With r2SCAN+rVV10, we obtain for a surface O atom (bonded to 3 Hf, and to Zr of the adsorbate; 2.6 Å below the adsorbate-free surface's top heavy atom) beside the adsorbed product of the step O-H* + Zr(NMe2)4 → O-Zr(NMe2)3* + HNMe2 on amorphous HfO2 with a surface OH density of 6.7 nm⁻² (coverage 0.84 per nm²) (remark: one small patch, and a learned potential made the glass; the product may have lower forms) a d_min(O–Hf) of 2.03 angstrom, a largest bonded O–Hf distance of 2.23 angstrom and a length of the O-Zr bond to the adsorbed species of 2.29 angstrom.